Calculated properties

formula & space group & case & theory & remark & result & expt. \\
\hline
Ge2Ga2Te5 & P-3m1 & +2% biaxial strain in the (0001) plane & DFT (LDA) & doubtful & density of states within about 0.2 eV of the Fermi energy 0.389 states/eV per atom; energy relative to the unstrained structure 5.317 meV atom⁻¹ & - \\
Ru & - & at p = 4 GPa & PBEsol+SOC & - & density of states within about 0.2 eV of the Fermi energy 0.757 states/eV per atom; average electron speed at the Fermi level 7.084 10⁵ m/s & - \\
AgCu3Ti4 & Amm2 & +2% (001) biaxial strain & DFT-PBE & - & density of states within about 0.2 eV of the Fermi energy 0.628 states/eV per atom; energy relative to the unstrained structure 6.139 meV atom⁻¹; mean biaxial stress (tension positive) 3.114 GPa & - \\
AgGa6Ir & P-6m2 & at p = 4 GPa & DFT-PBE & - & density of states within about 0.2 eV of the Fermi energy 0.386 states/eV per atom & - \\
B2 FeRh & - & (001) plane strained biaxially by -4.5%, remaining dimensions unchanged & DFT-PBE & - & density of states within about 0.2 eV of the Fermi energy 1.084 states/eV per atom; average electron speed at the Fermi level 3.208 10⁵ m/s; spin polarization near the Fermi level -55.96 %; maximum local spin moment 2.986 μ_B & unstrained FeRh (CsCl type, Pm-3m): ordered moment 3.2 μB (for Fe, antiferromagnetic phase, neutron diffraction) \\
AuSe2Tl & I-4m2 & +1% (001) biaxial strain & DFT-PBEsol & - & density of states within about 0.2 eV of the Fermi energy 0.720 states/eV per atom; average electron speed at the Fermi level 4.241 10⁵ m/s; energy relative to the unstrained structure 0.113 meV atom⁻¹; mean biaxial stress (tension positive) 0.180 GPa & - \\
Au3AgCuIn & P-6m2 & at 2.5 GPa & DFT-PBE & - & density of states within about 0.2 eV of the Fermi energy 0.293 states/eV per atom & - \\
MoNTa & P4/nmm & -1.5% (110) biaxial strain & DFT (LDA) & - & density of states within about 0.2 eV of the Fermi energy 0.255 states/eV per atom & - \\
PdPtTe2 & P-3m1 & - & DFT-PBEsol & - & density of states within about 0.2 eV of the Fermi energy 0.530 states/eV per atom & - \\
B2 AlSc & Pm-3m & -1.2% (001) biaxial strain & DFT-PBEsol & - & density of states within about 0.2 eV of the Fermi energy 0.406 states/eV per atom; average electron speed at the Fermi level 4.448 10⁵ m/s; energy relative to the unstrained structure 1.093 meV atom⁻¹; mean biaxial stress (tension positive) -0.723 GPa & - \\
ordered Si0.5Ge0.5 & I-4m2 & - & GFN1-xTB (tight binding) & - & density of states within about 0.2 eV of the Fermi energy 0.441 states/eV per atom; average electron speed at the Fermi level 10.25 10⁵ m/s & - \\
Co2Fe2Ni & I4mm & - & DFT (LDA) & - & density of states within about 0.2 eV of the Fermi energy 1.375 states/eV per atom; spin polarization near the Fermi level -61.48 %; maximum local spin moment 2.466 μ_B & - \\
InBi & P4/nmm & +1.5% biaxial strain in the (001) plane & DFT-PBE & - & density of states within about 0.2 eV of the Fermi energy 0.322 states/eV per atom & - \\
L12 LaPd3 & - & - & DFT-PBEsol & doubtful & density of states within about 0.2 eV of the Fermi energy 0.241 states/eV per atom; average electron speed at the Fermi level 7.402 10⁵ m/s & - \\
Fe2GaN3 & Imm2 & -1.2% biaxial strain in the (100) plane & DFT-PBEsol & - & density of states within about 0.2 eV of the Fermi energy 0.547 states/eV per atom; energy relative to the unstrained structure 3.125 meV atom⁻¹; mean biaxial stress (tension positive) -4.279 GPa & - \\
zinc-blende FeN & F-43m & - & DFT-PBE & - & density of states within about 0.2 eV of the Fermi energy 0.652 states/eV per atom; average electron speed at the Fermi level 3.665 10⁵ m/s & - \\